Calculated properties

* hydroxylated w-ZnO(0001) with a bridging OH coverage of 5.6 nm⁻², surface Zn atom (bonded to 3 O, and to O of the adsorbate; 1.4 Å below the adsorbate-free surface's top heavy atom) beside intact adsorbed acetylacetone (enol), θ = 0.92 nm⁻²: HSE06 ΔSCF on r2SCAN+rVV10 geometries (remark: the slab has an unscreened polarization field; the slab's own field lowers the top's lines by roughly 0.2 eV against the substrate's; at best metastable, as a reacted form is lower; a bond of the surface opens) Zn 2p3/2 CLS relative to the substrate component 0.45 eV